B on Si's site next to a vacancy of O in Si2N2O [Cmc21] (charge 0, spin 1/2, about C1 symmetry, nucleus: N with 3 Si at 1.72 to 1.73 Å, 1.73 Å from the atom with the most spin) was studied in HSE06, where its nitrogen-14 hyperfine interaction tensor eigenvalue closest to zero equals 18.9 MHz, its ¹⁴N principal hyperfine coupling constant (middle by magnitude) equals 19.2 MHz, its ¹⁴N HFC tensor principal value of greatest magnitude equals 29.5 MHz and its core-polarization contribution to the ¹⁴N isotropic hyperfine coupling constant equals -2.98 MHz.
The N vacancy in β-silicon nitride [P6_3/m] (charge -2, spin 1/2, on the N site with 3 Si at a mean 1.74 Å, about Cs symmetry, nucleus: N with 3 Si at 1.70 to 1.83 Å, 1.83 Å from the atom with the most spin) was studied in HSE06, where its nitrogen-14 hyperfine interaction tensor eigenvalue closest to zero equals 41.2 MHz, its ¹⁴N principal hyperfine coupling constant (middle by magnitude) equals 41.5 MHz, its ¹⁴N HFC tensor principal value of greatest magnitude equals 48.3 MHz and its core-polarization contribution to the ¹⁴N isotropic hyperfine coupling constant equals -1.41 MHz.